Calculated properties

We ran vdW-DF-C09 on a neutral hafnium antisite on the aluminum site (HfAl) (site 2 of 2) in Hf2ZrIrAu2Al3 [Amm2] (36-site supercell) and found that its density of states within about 0.4 eV of the Fermi energy is 0.525 states/eV per atom.
We ran r2SCAN+D3(BJ) on substitutional phosphorus on the oxygen site (PO) in Sr2CoO2Br2 [I4/mmm] (on 1 of 10 sublattice sites) (remark: doubtful: two programs disagree under rVV10) and found that its density of states within about 0.4 eV of the Fermi energy is 0.067 states/eV per atom.
We ran HSE on substitutional phosphorus on the oxygen site (PO) in Y4In2O [P21/m] (on 1 of 4 sublattice sites) and found that its density of states within about 0.4 eV of the Fermi energy is 0.465 states/eV per atom.
When a sheet of BiSb3Se4Te2 [Cm] (2 layers) is calculated with HSE03, the calculated band gap is 1.03 eV.
When YCu3P2 [C2/m] is calculated with GGA-PBEsol, the bulk modulus B is 107 GPa.
We ran r²SCAN on Hf4NbZn5 [P4/mmm] (remark: doubtful) and found that its density of states within about 0.2 eV of the Fermi energy is 0.429 states/eV per atom.
We ran r²SCAN on the (11-20) surface of Hf2ZnC [R-3m] (film thickness 6.5 Å) and found that its work function φ is 3.34 eV.
When a neutral O vacancy (next to 2 Ti) in BaTiO3 [Amm2] (30-atom cell) is calculated with r²SCAN, the average outward breathing displacement of the defect's nearest neighbours is 0.094 Å and the maximum change in position of a host atom is 0.120 Å.